r2SCAN run on AlLiO4Ti (space group Imma) finished: bulk modulus = 153 GPa
r2SCAN run on Li2SrCl4 (space group I-4) finished: bulk modulus = 29 GPa
r2SCAN run on CdMgTe4Zn2 (space group I-42m) finished: bulk modulus = 44 GPa
r2SCAN run on orthorhombic Cu2GeSe3 (space group Imm2) finished: bulk modulus = 68 GPa